Simulation summary

Crystal; System; Theory; Remark; −ΔE for the capture of 4 free H atoms, EF at the CBM of a-InGaZnO4 [eV]
V_Si–4H near the a-SiO2/a-InGaZnO4 interface; 1.8 Å into the amorphous SiO2 from interface 1; DFT-r2SCAN; "one site in one model; includes a wider rearrangement of the stack; an unsure charge correction; not checked against measurements"; 16.67